Computed values

Task: estimate the BEEF-vdW result for W3VS8 (P-6m2) (on the lattice of W3VSe8).
Answer: electronic density of states near the Fermi level (within about 0.4 eV) 0.152 states/eV per atom, spin polarization P close to the Fermi level -35.90 % and highest spin moment of any atom 0.920 μ_B

Task: estimate the r2SCAN result for ε-Co (No. 213) (-2.4% biaxial strain in the (001) plane).
Answer: electronic density of states near the Fermi level (within about 0.4 eV) 0.874 states/eV per atom, spin polarization P close to the Fermi level -71.46 % and highest spin moment of any atom 1.849 μ_B
Experiment gives unstrained Co (phase not stated) an ordered moment of 1.71 μB (for Co, net of 3d and 4s parts, neutron diffraction).

Task: estimate the PBEsol+SOC result for Lu6P2SbAs3 (No. 8).
Answer: electronic density of states near the Fermi level (within about 0.4 eV) 0.155 states/eV per atom

Task: estimate the LDA result for Sr2NiO4 (I4/mmm) (no spin).
Answer: electronic density of states near the Fermi level (within about 0.4 eV) 1.107 states/eV per atom

Q: What does HSEsol give for Sb3Te4 (P63/m)?
A: The electronic density of states near the Fermi level (within about 0.4 eV) is 0.434 states/eV per atom.

Q: What does LDA give for W7Co6 (No. 166) (+2.4% biaxial strain in the (10-10) plane)?
A: The electronic density of states near the Fermi level (within about 0.4 eV) is 0.968 states/eV per atom.

Task: estimate the PBEsol+SOC result for Mn2CoSi3 (No. 65) (+4.5% uniaxial strain along [100]).
Answer: electronic density of states near the Fermi level (within about 0.4 eV) 0.608 states/eV per atom, highest spin moment of any atom 1.730 μ_B and largest absolute orbital contribution to an atom's magnetic moment 0.042 μ_B

Task: estimate the r2SCAN result for VAu4 (No. 12) (+3.6% shear strain between [010] and [100]).
Answer: electronic density of states near the Fermi level (within about 0.4 eV) 0.452 states/eV per atom, strain-induced change in total energy 4.365 meV/atom and shear stress σs 2.291 GPa

Task: estimate the r2SCAN result for HfScIr2 (No. 131) (+1.2% uniaxial strain along [100]) (remark: doubtful: the cells may differ in a second way, such as a distortion that only some of them made, so their differences needn't come from the stated change).
Answer: electronic density of states near the Fermi level (within about 0.4 eV) 0.539 states/eV per atom

Task: estimate the PBEsol result for Mo2C (Pbcn) (+1.5% biaxial strain in the (100) plane).
Answer: electronic density of states near the Fermi level (within about 0.4 eV) 0.554 states/eV per atom, strain-induced change in total energy 7.716 meV/atom and average in-plane normal stress (+ tensile, − compressive) 6.931 GPa

Q: What does PBEsol give for LuMn4Cu3O12 (No. 204) (on the lattice of LuV4Cu3O12)?
A: The electronic density of states near the Fermi level (within about 0.4 eV) is 0.298 states/eV per atom, the spin polarization P close to the Fermi level is 37.51 % and the highest spin moment of any atom is 2.515 μ_B.

Q: What does r2SCAN+rVV10 give for VSn2PtS8 (No. 10) (-2.4% uniaxial strain along [100])?
A: The electronic density of states near the Fermi level (within about 0.4 eV) is 0.274 states/eV per atom, the spin polarization P close to the Fermi level is 55.25 %, the highest spin moment of any atom is 1.262 μ_B, the strain-induced change in total energy is 4.634 meV/atom and the σ (uniaxial, tension positive) is -2.950 GPa.

Task: estimate the r2SCAN+D3(BJ) result for Ti3PtS6Se2 (P3m1).
Answer: electronic density of states near the Fermi level (within about 0.4 eV) 0.239 states/eV per atom

Q: What does HSE06 give for Nb2WSi3C6 (No. 156)?
A: The electronic density of states near the Fermi level (within about 0.4 eV) is 0.203 states/eV per atom.

Task: estimate the PBEsol result for Ti5Co6Ni (No. 71) (+0.75% shear strain between [010] and [100]).
Answer: electronic density of states near the Fermi level (within about 0.4 eV) 0.809 states/eV per atom, strain-induced change in total energy 0.155 meV/atom and shear stress σs 0.539 GPa

Q: What does LDA give for NiAg7 (Fm-3m)?
A: The electronic density of states near the Fermi level (within about 0.4 eV) is 0.384 states/eV per atom.

Q: What does HSE06 give for Cu3Mo13 (No. 38)?
A: The electronic density of states near the Fermi level (within about 0.4 eV) is 0.584 states/eV per atom.

Q: What does LDA give for Al3B3Sb4As2 (No. 156)?
A: The electronic density of states near the Fermi level (within about 0.4 eV) is 0.122 states/eV per atom.

Task: estimate the vdW-DF2 result for Mn3NbZn8 (No. 156).
Answer: electronic density of states near the Fermi level (within about 0.4 eV) 0.618 states/eV per atom and spin polarization P close to the Fermi level -41.58 %

Task: estimate the r2SCAN-L result for Hf2TiPd2Ni2Sb4 (Pm) (at 16 GPa).
Answer: electronic density of states near the Fermi level (within about 0.4 eV) 0.365 states/eV per atom

Task: estimate the PBEsol result for Nb3HfO8 (No. 47) (+2% uniaxial strain along [100]).
Answer: electronic density of states near the Fermi level (within about 0.4 eV) 0.507 states/eV per atom, strain-induced change in total energy 3.557 meV/atom and σ (uniaxial, tension positive) 4.707 GPa

Task: estimate the PBEsol result for MoRu12 (Im-3).
Answer: electronic density of states near the Fermi level (within about 0.4 eV) 1.102 states/eV per atom

Q: What does vdW-DF-cx give for MgMn5Se6 (No. 189)?
A: The electronic density of states near the Fermi level (within about 0.4 eV) is 0.373 states/eV per atom, the spin polarization P close to the Fermi level is -58.25 % and the highest spin moment of any atom is 4.684 μ_B.

Task: estimate the OFR2 result for Nb2Pt2Se5Te3 (No. 156) (remark: doubtful: the average over energy may be far from the value at the Fermi level itself, and can even change the other way).
Answer: electronic density of states near the Fermi level (within about 0.4 eV) 0.512 states/eV per atom

Task: estimate the MS-PBEl result for Zr4Ti4CuAg3 (No. 8) (+3% biaxial strain in the (010) plane).
Answer: electronic density of states near the Fermi level (within about 0.4 eV) 0.828 states/eV per atom

Q: What does r2SCAN give for Cu6BiSbSe8 (No. 38) (remark: doubtful: the average over energy may be far from the value at the Fermi level itself, and can even change the other way)?
A: The electronic density of states near the Fermi level (within about 0.4 eV) is 0.547 states/eV per atom.

Q: What does MS2 give for La2CoGa8 (No. 123) (+2% uniaxial strain along [100])?
A: The electronic density of states near the Fermi level (within about 0.4 eV) is 0.409 states/eV per atom.

Task: estimate the PBEsol result for Ru4Cu2NiAl7 (No. 12).
Answer: electronic density of states near the Fermi level (within about 0.4 eV) 0.383 states/eV per atom, Hill shear modulus 82.93 GPa, aggregate Young's modulus Y (VRH) 216.6 GPa, Poisson's ratio νH in the Hill approximation 0.306, speed of sound (longitudinal, polycrystalline) 6.427 km s⁻¹ and transverse acoustic velocity vT in polycrystalline form 3.397 km s⁻¹

Task: estimate the r2SCAN result for Mn4CoPd15 (No. 123).
Answer: electronic density of states near the Fermi level (within about 0.4 eV) 0.780 states/eV per atom, spin polarization P close to the Fermi level -32.44 % and highest spin moment of any atom 4.107 μ_B

Q: What does PBEsol+SOC give for MnFe8Co3Pd4 (No. 99)?
A: The electronic density of states near the Fermi level (within about 0.4 eV) is 0.981 states/eV per atom, the highest spin moment of any atom is 2.898 μ_B and the largest absolute orbital contribution to an atom's magnetic moment is 0.078 μ_B.

Task: estimate the WC result for Pb2SbTe2Se (Pm).
Answer: electronic density of states near the Fermi level (within about 0.4 eV) 0.300 states/eV per atom

Task: estimate the optB88-vdW result for V4MnMo3 (No. 123) (P4/mmm order with 50% unlike pairs).
Answer: electronic density of states near the Fermi level (within about 0.4 eV) 0.713 states/eV per atom